DFT results

PBEsol predicts that the band of the Ti-O stretch of OH bonded to Ti (mixed with the bend of OH bonded to Ti; torsion of OH bonded to Ti; the higher in wavenumber of 2 such; 4 modes per cell) on anatase (001) surface of TiO2, hydroxylated with 4.7 terminal OH per nm² (1.3 nm² cell) (remark: such values missed their lab check in r2SCAN+rVV10; the real surface's full reconstruction is left out) has a harmonic wavenumber (intensity-weighted mean) of 847 cm-1.
r²SCAN+rVV10 gives a gain peak (mostly the O-H stretch of OH bonded to two Hf) in the infrared difference spectrum (after less before, reacting groups only, field normal to the surface, 20 cm-1 line width) of the step O-H* + O-HfCl3* → (O)2HfCl2* + HCl (earlier: HfCl4 binds at O-H and loses Cl as HCl; one surface proton had also moved) on hydroxylated m-HfO2(001) (7.6 μ-OH per nm²) (1.1 nm² cell) (remark: not checked against measurements; the product may have lower forms) an infrared intensity gained (per cell, as that of one line of the same height) of 2.3 km/mol.
HSE06 ΔSCF on r²SCAN+rVV10 geometries gives an N atom (bonded to 2 C, and to Si of the surface) of intact adsorbed pyridine on non-crystalline Si3N4 with 4.3 F and 4.3 NH terminations per nm² (coverage 0.86 per nm²) (remark: not checked against measurements; one small patch, and a learned potential made the glass; the surface is metastable, as it has a lower form; less sure, as electrons probably drifted into a level that the hole pulls down) a core-level N 1s binding-energy shift (relative to N bonded to 2 C in gaseous pyridine) of 1.24 eV.
HSE06 ΔSCF on r²SCAN+rVV10 geometries predicts that a C atom (in a molecule with no bond to the surface; bonded to 3 H and N; one of 2 alike) of intact adsorbed 1,3-dimethylimidazol-2-ylidene on Si(100)-(2×1), with one OH and one H on each dimer, and every OH on the same side of the row (coverage 0.85 per nm²) (remark: not checked against measurements; the surface is metastable, as it has a lower form; at best metastable, as a reacted form is lower) has a core-level C 1s binding-energy shift (relative to C bonded to 3 H and N in gaseous IMe) of -0.26 eV.
r²SCAN ΔSCF on r²SCAN+rVV10 geometries predicts that a C atom (bonded to 3 H and C; one of 2 alike) of intact adsorbed AlMe2(OiPr) on F-terminated amorphous Al2O3 (7.2 F nm⁻²) (coverage 0.90 per nm²) (remark: not checked against measurements; one small patch, and a learned potential made the glass; the surface is metastable, as it has a lower form; a bond of the surface opens) has a core-level C 1s binding-energy shift (relative to C bonded to 3 H and C in gaseous AlMe2(OiPr)) of 0.34 eV, an initial-state part of the C 1s shift (relative to C bonded to 3 H and C in gaseous AlMe2(OiPr)) of 1.06 eV and a final-state (screening) part of the C 1s shift (relative to C bonded to 3 H and C in gaseous AlMe2(OiPr)) of -0.72 eV.
r2SCAN predicts that an O atom (bonded to 3 In; 2.90 Å from the defect) at an O vacancy with one H 2.8 Å away (charge -1; as H on metal; the missing O was bonded to 3 In; the metals nearest to the vacant site are In at 1.9 Å, In at 2.0 Å, In at 2.5 Å, In at 3.1 Å and In at 3.2 Å) in a-InGaZnO (In:Ga:Zn = 4:2:3) (remark: not checked against measurements; a learned potential made the glass; metals trap two of the electrons, and in HSE06 such forms are almost never as stable as charge +1; without the cell's charged background, about 0.2 eV higher per unit of positive charge; with the core hole its sign may differ) has an initial-state O 1s binding-energy shift (relative to its element's mean in the defect-free film) of -0.21 eV and an initial-state O 1s binding-energy shift (relative to the same atom without the defect) of 0.18 eV.
r²SCAN ΔSCF predicts that a random atom in a-InGaZnO (In:Ga:Zn = 2:3:1) (defect-free) (remark: not checked against measurements; a learned potential made the glass) has a core-level Zn 2p binding-energy shift (relative to its element's mean in the defect-free film, mean over the 4 sites where it's bonded to 5 O) of 0.09 eV.
HSE06 predicts that a nearest-neighbor F(O)–Hf(Si) pair in alpha-quartz O2Si (space group P3_221, trigonal) (charge 0, spin 1/2, about C1 symmetry, nucleus: O with 1 Si at 1.60 Å and 1 Hf at 1.92 Å, 3.55 Å from the atom with the most spin) (remark: this charge is never the stable one) has an isotropic ¹⁷O hyperfine coupling a of -9.38 MHz, an axial ¹⁷O hyperfine coupling b (A∥ = a + 2b) of -1.53 MHz, a quadrupole coupling eQVzz/h of ¹⁷O of -3.13 MHz, a field-gradient asymmetry η of 0.18, a net spin on the atom (in its Voronoi cell) of 0.026 electrons and a net s spin on the atom (in its PAW sphere) of 0.001 electrons.
PBEsol predicts that a CuInP2S6-type CuBiP2S6 monolayer (in a form with the mobile ion in the middle plane, moved towards the other metal, on the polar form's lattice) (remark: not checked against measurements) has an energy relative to the polar form of 143.79 meV per 10-atom cell.
harmonic transition-state theory on r²SCAN+rVV10//rev-vdW-DF2 predicts that the reaction Pt(CH3)3(Cp)* → Pt(CH3)2(Cp)* + CH3* on Si-terminated PtSi(011) (axes b < a < c) precovered with 5.7 Cl per nm² (1.58 nm² cell) (remark: the same calculation in rev-vdW-DF2 missed its lab check on clean surfaces' barriers; the surface itself rearranges; may be too fast, as any rise to the separated fragments isn't counted) has a log10 of the forward rate constant in s⁻¹ (200 °C) of 0.1, a log10 of the forward rate constant in s⁻¹ (300 °C) of 2.1, a log10 of the forward rate constant in s⁻¹ (400 °C) of 3.5 and a log10 of the reaction probability per collision from the gas (300 °C, if the layer doesn't block it) of -11.8.
r2SCAN gives solute V atoms in Si2Ti (space group Cmcm, orthorhombic) (rich limits set by the pure elements or spontaneous vacancies, ignoring other compounds) (remark: this method missed its lab check; this route is in doubt) an equilibrium activation energy of diffusion by Ti vacancies, from its most stable site (Ti-rich) of 8.45 eV and an equilibrium activation energy of diffusion by Ti vacancies, from its most stable site (Si-rich) of 6.12 eV.
LAK ΔSCF on r²SCAN geometries predicts that an O atom (neighbours Zn at 1.97 Å (which has 4 O), In at 2.07 Å (6 O), Zn at 2.08 Å (4 O), In at 2.31 Å (6 O)) in amorphous In-Zn-O with In:Zn = 1:1 (defect-free, quenched sample 5) (remark: not checked against measurements; a learned potential made the glass) has a core-level O 1s binding-energy shift (relative to its element's mean in the defect-free film) of -0.03 eV.
r²SCAN on r²SCAN+rVV10 geometries predicts that a freestanding (010)-oriented ZrO2 thin film 6 cation layers thick, cut from the ferroelectric orthorhombic Pca2_1 phase (polar axis c, with 2 NH3 taken up on each face per 27 Å² cell) (remark: not checked against measurements) has a surface energy (mean of both faces, relative to the crystal and free NH3 at 0 K) of 0.5 J/m2 and an energy relative to the bulk monoclinic (P21/c) phase and free NH3 at 0 K of 180.1 meV per cation.
r2SCAN predicts that the interstitial-interstitial B–O complex in Mo (space group Im-3m, cubic) (108-site supercell, 2.92 Å apart, sharing 1 host neighbour, B beside 6 Mo, O beside 5 Mo) (remark: not checked against measurements; the interaction reaches far, so further shells and periodic images may matter) has a binding energy (positive if they attract) of 0.509 eV.
ωB97M-V/C-PCM//B3LYP-D4 gives the Sc-O bond-breaking step in the wet etch of Sc(OH)2(H2O)-OSi(OH)3 (cluster model of Sc silicate) by aqueous HF with H3O⁺ (3 further explicit waters, etchant at 1 mol/L, its parts already together, a path on which the metal first binds the new group) (remark: this method missed its lab check; the change with temperature is unreliable; the metal has fewer neighbors than in many solids, so may react far more easily than its film; the metal may hold too few waters; ωB97M-V's barriers on metals are below measured ones; forms with a further bridge, which can be much lower, were left out) a log10 of the Eyring rate per bond in s⁻¹ (80 °C, 1 mol/L of preassociated etchant) of 5.3.
r²SCAN ΔSCF on r²SCAN+rVV10 geometries gives a surface Cu atom (bonded to 9 Cu, and to Al of the adsorbate; level with the adsorbate-free surface's top heavy atom; Cu-Cu 2.48 to 2.53 Å, Cu-adsorbate Al 2.52 Å; one of 2 alike) beside the adsorbed product of the step AlMe3 → AlMe2* + Me* on bare Cu(111) surface (coverage 1.14 per nm²) (remark: its lab check passed, but had no case like this; the product may have lower forms) a core-level Cu 2p3/2 binding energy (from the Fermi level, calibrated to one measured line) of 932.87 eV, a core-level Cu 2p3/2 binding-energy shift (relative to the substrate's own line) of 0.06 eV, an initial-state part of the Cu 2p3/2 shift (relative to the substrate's own line) of 0.11 eV and a final-state (screening) part of the Cu 2p3/2 shift (relative to the substrate's own line) of -0.05 eV.
LAK with a full core hole on r²SCAN geometries predicts that an O atom (neighbours In at 2.11 Å (which has 5 O), In at 2.15 Å (6 O), In at 2.23 Å (4 O), In at 2.38 Å (6 O); 1.89 Å from the defect) at an O vacancy (charge 0; the missing O was bonded to 3 In; nearest metals In at 2.1 Å, In at 2.2 Å, In at 2.8 Å, In at 3.6 Å and In at 3.6 Å) in a-InGaZnO (In:Ga:Zn = 10:1:1) (remark: such values missed their lab check; a learned potential made the glass; it may ionize in a larger cell; includes a lasting rearrangement of the glass) has a shift of the onset of the O K-edge absorption (relative to the same atom without the defect) of -0.52 eV and a shift of the centroid of the O K-edge absorption (relative to the same atom without the defect) of -0.04 eV.
DD-r²SCAN gives Ru on Zn's site in wurtzite ZnO (space group P63mc) (net spin 5 μB at charge +1 and 4 μB at charge 0) a transition level above valence band (+1/0) of 2.68 eV and a transition level below conduction band (+1/0) of 0.67 eV.
rev-vdW-DF2 gives the sublimation 1/2 Ga2(C7H17N2O)2(Me)4(s) → GaC9H23N2O(g) (C7H17N2O has SMILES CN(C)CC([O-])CN(C)C) (molecular crystal, space group P-1, 1 formula unit per primitive cell, hypothetical packing copied from the In analogue, an ordered model of a disordered crystal) (remark: this method missed its lab check on differences between like compounds) a change in zero-point energy on sublimation of -3.0 kJ/mol.
HSE06 on r²SCAN geometries predicts that heavily selenium-doped AlAs (F-43m, 1.4×10²¹ dopant atoms/cm³ on 6.25% of the arsenic sites) (periodic array of neutral dopants, at the undoped r2SCAN lattice, no spin-orbit coupling) (remark: not checked against measurements) has a Fermi level above the conduction band edge of 0.499 eV.
optB88-vdW//rev-vdW-DF2 predicts that HCHO adsorbed on Al-terminated NiAl(100) (remark: the same calculation in rev-vdW-DF2 missed its lab check on binding energies) has a harmonic free energy of adsorption at 10 Pa (200 °C) of -1.50 eV, a harmonic free energy of adsorption at 10 Pa (300 °C) of -1.23 eV and a harmonic free energy of adsorption at 10 Pa (400 °C) of -0.97 eV.
r²SCAN+rVV10 gives the polar Pca2₁ phase of ZrO2 with 6.25 cat.% Ga and compensating vacancies on 1.56% of O sites ((111) film at +1% biaxial strain, one quasi-random Zr30Ga2O63 cell, uniform polarization reversal with oxygen crossing the cation planes, through Pbcm) a mean travel of the anions relative to the cations of 0.785 Å and an effective charge of an anion over its travel of -2.01 e.
r²SCAN with semicore states gives an O atom (bonded to 4 In at 2.08 to 2.47 Å) in amorphous In-Ga oxide (In:Ga = 2:1) (defect-free, quenched sample 8) (remark: such values missed their lab check; a learned potential made the glass) a quadrupole coupling C_Q of ¹⁷O of -1.71 MHz.
r²SCAN+rVV10 predicts that the reaction GaMe3 → GaMe2* + Me* (dissociative adsorption) on pristine Pt(111) surface (1.07 nm² cell) (remark: its electronic state is in doubt) has a zero-point correction to the reaction energy (from the separated reactants to the product) of 0.03 eV.
RPBE predicts that a lone Au ad-atom on Pd(100) (remark: the same calculation in r2SCAN+rVV10 missed its lab check on barriers; the slab's magnetism may be an artefact) has a hopping diffusion barrier in the easiest direction of 0.508 eV and a barrier for exchange with a surface atom of 0.863 eV.
ωB97M-V/SMD//B3LYP-D4 with 12 explicit outer waters predicts that the aqueous-phase conversion of [Ru(C2O4)2(H2O)2]⁻ to [Ru(C2O4)2(OH)(H2O)]²⁻ with release of H⁺ (ligand, in any protonation state: oxalate) (remark: this method missed its lab check; the method's mean absolute error on like measurements is 1.6 log units) has a pKa at 25 °C of 7.9 and a standard Gibbs energy of reaction at 25 °C of 45.1 kJ/mol.
r²SCAN+rVV10 with PBEsol's Born charges and ε∞ gives perovskite-type SrTiO3 in which lead replaces 4 of the strontium atoms in 8 formula units (one quasi-random cell, stress-free, space group P42mc, pseudocubic axes a ≤ b ≤ c, single domain at 0 K and fixed strain) (remark: this method missed its lab check; the cell is polar, so this may be a frozen ferroelectric's response; omits the quantum motion that keeps real SrTiO3 non-polar) a mean static permittivity of 135, a static permittivity along a of 183, a static permittivity along b of 183 and a static permittivity along c of 39.2.
r2SCAN gives S diffusion along the (11-24)[1-100] symmetric tilt grain boundary in hcp Ru (remark: this method missed its lab check) a migration barrier of the pair of substitutional S and a vacancy on Ru sites (along [1-100]) of 2.20 eV, a migration barrier of the S interstitial or interstitialcy (along [1-100]) of 2.05 eV and a migration barrier of the S interstitial or interstitialcy (along [22-4-3]) of 1.96 eV.
LC-ωPBE-D3(BJ)/SMD//B3LYP-D4 predicts that the aqueous cleavage of the Si-O bond of Si(NH2)(OH)2-OSiH3 (a cluster model of silicon oxynitride) by HF2⁻ with NH4⁺ (3 further explicit waters, etchant at 1 mol/L, its parts already together, associative path) (remark: this method missed its lab check) has a Gibbs energy of the reactant complex relative to the separated reactants (25 °C) of 5.5 kJ/mol, a Gibbs energy of the first transition state relative to the separated reactants (Si-F forms, 25 °C) of 17.9 kJ/mol, a Gibbs energy of the first intermediate relative to the separated reactants (adduct, 25 °C) of -31.0 kJ/mol, a Gibbs energy of the second transition state relative to the separated reactants (Si-F forms, 25 °C) of 19.7 kJ/mol, a Gibbs energy of the second intermediate relative to the separated reactants (adduct, 25 °C) of -22.1 kJ/mol and a Gibbs energy of the third transition state relative to the separated reactants (Si-O breaks, 25 °C) of 31.5 kJ/mol.
PBEsol predicts that diffusion of the Ge(Ta)-V(Ta) complex in bcc Ta (path: the lowest for long-range travel) (remark: this method missed its lab check) has a migration volume (positive if pressure raises the barrier) of 0.4 Å³, a slope of the migration barrier with tensile biaxial strain in the (110) plane (minimum over orientations) of -56 meV/%, a slope of the migration barrier with tensile biaxial strain in the (110) plane (maximum over orientations) of 50 meV/%, a slope of the migration barrier with tensile strain under uniaxial stress along [100] (minimum over orientations) of -3 meV/% and a slope of the migration barrier with tensile strain under uniaxial stress along [100] (maximum over orientations) of 2 meV/%.
r2SCAN predicts that an In atom (bonded to 6 O; 3.84 Å from the defect) at an O vacancy holding two H (charge 0; as two H on metals; the missing O was bonded to 2 In and 2 Zn; nearest metals Zn at 2.1 Å, Zn at 2.1 Å, In at 2.2 Å, In at 2.8 Å and Zn at 3.2 Å) in amorphous In-Zn-O with In:Zn = 1:5 (remark: such values missed their lab check, which had only other elements; a learned potential made the glass) has a quadrupole coupling C_Q of ¹¹⁵In of -340 MHz and a field-gradient asymmetry η of 0.31.
LAK on r²SCAN geometries predicts that an O atom (bonded to 3 Ga; 3.06 Å from the defect) at interstitial H (charge -1; as a hydroxyl; nearest metals Ga at 2.4 Å, Ga at 2.4 Å, Ga at 2.6 Å, Ga at 2.6 Å and Ga at 2.6 Å) in Ga2O3 in the amorphous state (remark: such values missed their lab check; a learned potential made the glass; metals trap two of the electrons; includes a lasting rearrangement of the glass) has a quadrupole coupling C_Q of ¹⁷O of 5.75 MHz.